zinc-blende gallium(III) phosphide (F-43m), Ga-site Cd complexed with a P vacancy defect, charge +2, atom: P with 3 Ga at 2.32 to 2.36 Å and 1 Cd at 2.45 Å, 2.4 Å from the defect by r²SCAN -> Bader charge of P (ground state) -0.79 e, change in the Bader charge of P (from the perfect crystal) 0.01 e
bare MgO(100) surface, C atom (in a molecule with no bond to the surface; bonded to 2 H and 2 C; one of 2 alike) of intact adsorbed Ru(EtCp)2, 0.71 nm⁻² coverage by PBEsol ΔSCF on r2SCAN+rVV10 geometries (remark: its lab check passed, but had no case like this) -> core-level C 1s binding energy (from the vacuum level of the adsorbate-free surface, calibrated to one measured line) 289.86 eV
alpha-quartz silicon dioxide, O-site F complexed with Si-site Sn, spin-polarized, total moment 1 μB at charge state 0 and 0 μB at charge state -1, not the lowest-energy structure but a metastable one at charge state -1 by DD-r2SCAN (remark: it has rearranged away from the named sites) -> transition level above valence band (0/-1) 6.38 eV, transition level below conduction band (0/-1) 4.20 eV
organosilica glass (SiCOH) with Si:CH3 = 3:1 (model composition Si30C10O55H30), reaction Si-O + H2S → Si-SH + H-O of one molecule with one Si-O bond, attack at the Si of one SiO4 unit, 1.62 Å bond taken as typical, leaving O shared by 2 Si with a bridging angle of 137° by PBE0-D3(BJ) on r2SCAN+rVV10 geometries (remark: barely checked against measurements; the glass is a bond-switching model; probably about 0.2 eV too low, to judge by coupled cluster on molecules; the attacked bond doesn't fully break) -> transition-state energy (relative to the free gas and the empty glass) 1.86 eV, activation barrier (from the molecule's lowest state beside the bond) 1.94 eV
interstitial O near the interface of orthorhombic Hf0.5Zr0.5O2(100) on amorphous SiO2, 1.6 Å into the orthorhombic Hf0.5Zr0.5O2 from interface 2, bonded to 2 Hf + 1 O + 1 Zr at charge +2, bonded to 1 Hf + 2 Zr at charge -2 by r²SCAN (remark: one site in one model; its depth differs with its charge; the same calculation in HSE06 missed its lab check) -> effective correlation energy U (charge +1) 0.59 eV
w-aluminium nitride, Al-site Ca complexed with Al-site Mg, charge -1, spin 1/2, about Cs symmetry, nucleus: Al with 4 N at 1.86 to 1.89 Å, 1.86 Å from the atom with the most spin, mean of 2 alike by PBEsol on HSE06 geometries -> quadrupole coupling eQVzz/h of ²⁷Al -3.77 MHz, net spin on the atom (in its Voronoi cell) 0.000 electrons
OH-terminated m-HfO2(-111) (terminal OH: 2.3 nm⁻², bridging OH: 2.3 nm⁻²), surface Hf atom (bonded to 6 O, and to O of the adsorbate; 1.9 Å below the adsorbate-free surface's top heavy atom; one of 2 alike) beside the adsorbed product of the step Fe(CO)5 → Fe(CO)4* + CO, 0.76 nm⁻² coverage by r2SCAN on r2SCAN+rVV10 geometries (remark: the product may have lower forms; less sure, as electrons probably drifted into a level that the hole pulls down) -> Bader charge of Hf (with the core hole, counting its charge) 2.79 e
a-In-Zn-O (cation ratio In:Zn = 1:2), O atom (bonded to 1 In and 3 Zn at 1.94 to 2.14 Å), quenched structure 5, no defects by LAK on r2SCAN geometries (remark: such values missed their lab check; a learned potential made the glass) -> quadrupole coupling C_Q of ¹⁷O -1.22 MHz
Ta solute atom at the [001] symmetric tilt Σ5 (310) grain boundary in face-centred cubic Ir, one impurity atom per 0.94 nm² by RPBE (remark: only its sign in r2SCAN was checked against measurements) -> Rice-Wang change in the work of separation per solute atom (negative if embrittling) (solute at its most stable site on either fracture surface) 0.03 eV
CuAu-type InGaAs2, Ga-site Be complexed with an As vacancy defect, In and Ga in alternate (001) planes (the real alloy is mostly random), charge 0, atom: In with 3 As at 2.68 to 2.75 Å and 1 In at 3.02 Å, 2.1 Å from the defect by r2SCAN ΔSCF (remark: such values missed their lab check, which had only other elements; one k-point can split like atoms by about 0.3 eV) -> core-level In 3d binding-energy shift (relative to the perfect crystal) -0.06 eV, initial-state part of the In 3d shift (relative to the perfect crystal) 0.04 eV, final-state (screening) part of the In 3d shift (relative to the perfect crystal) -0.10 eV
amorphous In-Ga oxide (In:Ga = 3:1), In atom (with a share of the trapped electrons; neighbours O at 2.11, 2.17 and 2.19 Å; nearest metal In at 2.80 Å; 3.25 Å from the defect) at interstitial H (charge -1; as a hydroxyl; nearest metals In at 2.6 Å, In at 2.6 Å, In at 3.0 Å, In at 3.0 Å and Ga at 3.2 Å) by r²SCAN (remark: such values missed their lab check, which had only other elements; a learned potential made the glass; it may ionize in a larger cell; metals trap two of the electrons, and in HSE06 such forms are almost never as stable as charge +1; includes a lasting rearrangement of the glass) -> quadrupole coupling C_Q of ¹¹⁵In -322 MHz, field-gradient asymmetry η 0.23
the gas-phase ligand exchange SiH(N(CH3)2)3 + SiH2Cl2 → SiHCl(N(CH3)2)2 + SiH2ClN(CH3)2 by ωB97X-D3(BJ) -> Si-Cl distance (new bond in the first product) 2.08 Å, Si-Cl Mayer bond order (new bond in the first product) 1.10, Hirshfeld charge on the Si in the first product 0.40 e, Si-N distance (new bond in the second product) 1.70 Å, Si-N Mayer bond order (new bond in the second product) 1.21, Hirshfeld charge on the Si in the second product 0.36 e